First-principles data

compound	space group	case	theory	Eb (positive = bound) for In_Hf⁰ + Ti_Hf⁰ → (In_Hf–Ti_Hf)⁰ [eV]	Eb (positive = bound) for In_Hf⁻¹ + Ti_Hf⁰ → (In_Hf–Ti_Hf)⁻¹ [eV]	Eb (positive = bound) for In_Hf⁻¹ + Ti_Hf⁻¹ → (In_Hf–Ti_Hf)⁻² [eV]	Eb (positive = bound) for In_Hf⁻¹ + Ti_Hf⁻² → (In_Hf–Ti_Hf)⁻³ [eV]
monoclinic hafnia	P2₁/c, no. 14	indium on the hafnium site paired with titanium on the hafnium site (In_Hf–Ti_Hf)	HSE	0.19	0.17	-0.15	-0.33